Simulation summary

pristine Cu(111), reaction CH3S* → CH3* + S* at a full inhibitor layer of methanethiol (bound by MeSH → CH3S* + ½ H2; 6.1 per nm²), supercell area of 1.48 nm² by optB88-vdW//r²SCAN+rVV10 (remark: r2SCAN+rVV10 missed its lab check on layers' densities and losses; other bonds change too; the products may lie far above their lowest places) -> reaction energy (to the adsorbed products) 0.63 eV
Si(100)-(2×1), with one H on each dimer atom, reaction SiMe3(NMe2) → SiMe3* + NMe2* (opening one of the surface's Si-Si bonds; SiMe3(NMe2) = (dimethylamino)trimethylsilane), 1.18 nm² cell by r²SCAN+rVV10 (remark: not checked against measurements) -> reaction energy (from the separated reactants to the adsorbed products) 0.04 eV
reaction cyclo[C(CH2CH3)CH2CHCHCHCH]* → PhEt* + H* on Ru(10-15), PhEt: ethylbenzene by r²SCAN+rVV10//rev-vdW-DF2 (remark: not checked against measurements) -> reaction energy (each species adsorbed separately) -0.59 eV
elementary step SiH3N(CH3)2* → SiH2N(CH3)2* + H* on the Si-terminated (210) surface of HfSi (cell with b < c < a) by r²SCAN+rVV10//rev-vdW-DF2 (remark: not checked against measurements) -> reaction energy (each species adsorbed separately) -0.25 eV
a-SiOC (9 at.% C, H-free, Si42C10O64 supercell), reaction Si-O + NH3 → Si-NH2 + H-O of one molecule with one Si-O bond, mean from a sample of 3 typical bonds by PBE0-D3(BJ) on r²SCAN+rVV10 geometries (remark: the same calculation in r2SCAN+rVV10 missed its lab check on reaction energies; the glass is a bond-switching model; at some sites the attacked bond doesn't fully break) -> reaction energy (from the free gas and the empty glass, negative if favourable) 0.87 eV
the reaction H2* → 2 H* on Mo(110) precovered with 8.9 Cl per nm², 1.12 nm² cell by optB88-vdW//rev-vdW-DF2 (remark: not checked against measurements; the layer rearranges into a higher form than its reference, and a lower one may exist) -> reaction energy (each species adsorbed separately) -0.22 eV
decomposition of surface-bound RhCl(PF3) to surface-bound Rh(PF3) and chlorine adatom on Rh(211) by r²SCAN+rVV10//rev-vdW-DF2 (remark: this method puts whole depositions too far uphill; the slab's lower magnetic state isn't used) -> reaction energy (each species adsorbed separately) -0.18 eV
F atom transfer from adsorbed SiF2 to the Si-terminated CoSi2(111) surface, leaving SiF* by rev-vdW-DF2 (remark: not checked against measurements) -> reaction energy (each species adsorbed separately) 0.29 eV
cleavage of bromine from surface-bound SiBr2, with SiBr and Br both staying adsorbed, on tetragonal WSi2(112) terminated by silicon by rev-vdW-DF2 (remark: not checked against measurements) -> reaction energy (each species adsorbed separately) -0.30 eV
reaction Ti(N(CH3)2)* → Ti* + N(CH3)2* on Si-terminated TiSi(210) (axes b < c < a) by r²SCAN+rVV10//rev-vdW-DF2 (remark: this method puts whole depositions too far uphill) -> reaction energy (each species adsorbed separately) 0.90 eV
dried amorphous SiO2 with 1.4 × 10¹⁴ free OH/cm² and strained, exposed surface Si, reaction B2H6 → B2H5* + H* (in which further bonds part too, opening one of the surface's Si-O bonds), supercell area of 1.45 nm² by ωB97M-V//r²SCAN+rVV10 (remark: not checked against measurements; one patch of a glass that a learned potential made; other bonds change too; the slab has a lower form) -> reaction energy (from the separated reactants to the adsorbed products) -1.63 eV
amorphous HfO2 with 6.7 OH per nm², reaction O-H* + HfCl4 → O-HfCl3* + HCl at a full inhibitor layer of aniline (bound by aniline + OH* → C6H6N* + H2O; 4.2 per nm²), less one molecule per cell,, 1.19 nm² cell by r²SCAN+rVV10 (remark: not checked against measurements; one patch of a glass that a learned potential made) -> reaction energy (from the separated reactants to the separated products) -0.72 eV
surface reaction CpAl(CH3CH(CH2)CH3)2(ads) → Al(CH3CH(CH2)CH3)2(ads) + Cp(ads) on Al/Sc-terminated Al3Sc(111) by r²SCAN+rVV10//rev-vdW-DF2 (remark: this method puts whole depositions too far uphill) -> reaction energy (each species adsorbed separately) -1.20 eV
amorphous hydrogenated silicon-rich nitride (SiN:H) with 13 atomic percent hydrogen (simulation cell Si52N56H16), reaction Si-H + HF → Si-F + H2 of one molecule with one Si-H bond, mean from a sample of 3 typical bonds by r²SCAN+rVV10 (remark: this method missed its lab check on reaction energies; the glass is a bond-switching model) -> reaction energy (from the free gas and the empty glass, with the by-product removed to the gas, negative if favourable) -1.43 eV
bond-breaking step that turns adsorbed CH3C(CH2)NH2 into adsorbed CH3C(CH)NH2 plus hydrogen adatom on Al/Ni-terminated NiAl(110) by optB88-vdW//rev-vdW-DF2 (remark: not checked against measurements) -> reaction energy (each species adsorbed separately) 0.18 eV
organosilicate glass (SiCOH) with one methyl group to each Si (modelled as Si22C22O33H66), reaction Si-CH3 + HF → Si-F + CH4 of one molecule with one Si-CH3 bond, at one 1.85 Å bond picked for a low transition state, with the attacked Si bonded to 2 O and 2 C, and the leaving C to 3 H and 1 Si at angles of 111°, 111° and 113° to the bond by rev-vdW-DF2 on r²SCAN+rVV10 geometries (remark: the same calculation in r2SCAN+rVV10 missed its lab check on reaction energies; the glass is a bond-switching model) -> reaction energy (from the free gas and the empty glass, with the by-product removed to the gas, negative if favourable) -1.51 eV
the reaction cyclo[C(CH2CH3)(Si)CHCHCHCH]* → (EtCp)* + Si* on Ni-terminated δ-Ni2Si(100) (axes b < a < c) by r²SCAN+rVV10//rev-vdW-DF2 (remark: not checked against measurements; the surface itself rearranges) -> reaction energy (each species adsorbed separately) 0.25 eV
W(110), with half a layer of O in threefold hollows (2×1), reaction HfCl4 → HfCl3* + Cl*, 1.13 nm² cell by optB88-vdW//r²SCAN+rVV10 (remark: not checked against measurements) -> reaction energy (from the separated reactants to the adsorbed products) -1.88 eV
reaction NbH3(Cp)* → NbH3* + (Cp)* on Si-terminated NbSi2(10-12) by optB88-vdW//rev-vdW-DF2 (remark: this method puts whole depositions too far uphill; the surface itself rearranges) -> reaction energy (each species adsorbed separately) 1.61 eV
amorphous Si3N4 with 4.3 NH2 and 4.3 NH per nm², etch step (*N)3Si(NH2) + HF(g) → (*N)2SiF(NH2) + *NH (HF breaking the Si-N back bond), at the Si that starts bonded to N at 1.73, N at 1.73, N at 1.79 and N at 1.79 Å, whose 1.79 Å bond breaks, 1.16 nm² cell by RPBE//r²SCAN+rVV10 (remark: not checked against measurements; its edge-sharing tetrahedra may be unusually reactive; one patch of a glass that a learned potential made; one site of one small amorphous model; the surface is metastable, as it has a lower form) -> reaction energy (from the separated reactants to the product) -1.36 eV
non-crystalline Al2O3 with 7.2 surface OH groups per square nanometer, reaction C2H5S* + H* → EtSH at a full inhibitor layer of ethanethiol (bound by EtSH + OH* → C2H5S* + H2O; 4.5 per nm²), supercell area of 1.11 nm² by rev-vdW-DF2//r²SCAN+rVV10 (remark: r2SCAN+rVV10 missed its lab check on layers' densities and losses; one patch of a glass that a learned potential made; the slab has a lower form) -> reaction energy (to the adsorbed products) 0.82 eV, reaction energy (to the separated products) 1.89 eV, desorption energy of the gaseous product 1.08 eV
Pt(CH2)(ads) → Pt(ads) + CH2(ads) on PtSi(011) (Si termination, axis order b < a < c) by optB88-vdW//rev-vdW-DF2 (remark: this method puts whole depositions too far uphill) -> reaction energy (each species adsorbed separately) 0.28 eV
the reaction Mo(NH2)(OH)* → Mo(NH)(OH)* + H* on Mo/N-terminated β-Mo2N(001) by rev-vdW-DF2 (remark: this method puts whole depositions too far uphill; the program warned about an electronic state) -> reaction energy (each species adsorbed separately) -0.19 eV
TiN (100), bare, reaction Ru(EtCp)2 → C14H17Ru* + H* (by C-H scission, on the surface's metal atoms; Ru(EtCp)2 = bis(ethylcyclopentadienyl)ruthenium) at a full inhibitor layer of butanal (bound by butanal → C4H7O* + ½ H2; 5.6 per nm²), less one molecule per cell,, supercell area of 1.78 nm² by r²SCAN+rVV10 (remark: not checked against measurements) -> reaction energy (from the separated reactants to the adsorbed products) 1.59 eV
TaNBr* → TaBr* + N* on ε-TaN(10-11) (N-terminated) by optB88-vdW//rev-vdW-DF2 (remark: this method puts whole depositions too far uphill) -> reaction energy (each species adsorbed separately) 0.90 eV
the reaction Ir(CH3CH(CH2)CH3)(CO)3* → Ir(CH3C(CH2)CH3)(CO)3* + H* on Al/Ir-terminated IrAl(110) by RPBE//rev-vdW-DF2 (remark: this method puts whole depositions too far uphill) -> reaction energy (each species adsorbed separately) -0.01 eV
bilayer-stepped 4H-SiC(000-1), otherwise H-saturated, reaction SiHCl(g) → SiHCl* (addition to dangling bonds; the Si atom bridges the two sites) at an atom of a step's edge and a top atom bonded to it (bare Si and bare C), surface supercell of 2.62 nm² by r²SCAN+rVV10 (remark: not checked against measurements; other bonds change too) -> reaction energy (from the separated reactants to the product) -3.19 eV
(2×1)-reconstructed Si0.5Ge0.5(100) with each dimer atom capped by one Cl, reaction Cl* + GeH4 → H* + GeH3Cl, supercell area of 1.22 nm² by r²SCAN+rVV10 (remark: not checked against measurements; one random arrangement of the alloy) -> reaction energy (from the separated reactants to the adsorbed products) 0.02 eV, reaction energy (from the separated reactants to the separated products) 0.05 eV, desorption energy of the gaseous product 0.03 eV
reaction Rh(Cp)* → Rh* + (Cp)* on Al/Rh-terminated RhAl(110) by r²SCAN+rVV10//rev-vdW-DF2 (remark: this method puts whole depositions too far uphill) -> reaction energy (each species adsorbed separately) 0.91 eV
TiCl4(ad) + Al(CH3CH(CH2)CH3)3(ad) → TiCl3(ad) + Al(CH3CH(CH2)CH3)3Cl(ad) on Al3Ti(110) (Al-terminated) by RPBE//rev-vdW-DF2 (remark: this method puts whole depositions too far uphill) -> reaction energy (each species adsorbed separately) -0.07 eV
hydrogenated amorphous silicon carbide (SiC:H) with 42% H (modelled as Si40C44H60), reaction Si-H + H2 → Si-H + H2 of one molecule with one Si-H bond, lowest found in a search over such bonds by rev-vdW-DF2 on r²SCAN+rVV10 geometries (remark: the same calculation in r2SCAN+rVV10 missed its lab check on reaction energies; the glass is a bond-switching model; an exchange, so it measures only a rearrangement of the glass) -> reaction energy (from the free gas and the empty glass, with the by-product removed to the gas, negative if favourable) 0.00 eV
bare C54-TiSi2(001), reaction aniline → NHPh* + H* (by N-H scission, with further changes of bonds), 1.57 nm² cell by RPBE//r²SCAN+rVV10 (remark: not checked against measurements; other bonds change too; the slab has a lower form) -> reaction energy (from the separated reactants to the adsorbed products) -0.01 eV